Simulation summary

Calculations on a (110)-oriented SrZrO3/BaZrO3 perovskite superlattice (periodic 1/1 stack of cation planes, vanishing stress tensor, sp. gr. P42/nmc) with r2SCAN+rVV10 (remark: not checked against measurements) yield a largest deviation of O from its ideal lattice site of 0.34 angstrom.

Calculations on rutile-structured TiO2 with Ti-site co-substitution of 1 Be and 2 Sb per 16-f.u. supercell (space group P1, fully optimized lattice, most stable atomic arrangement found) with r2SCAN+rVV10 (remark: not checked against measurements; the rutile cell is partly reconstructed; the rutile cell can't hold a distortion that may lower it) yield a largest deviation of O from its ideal lattice site of 0.27 angstrom.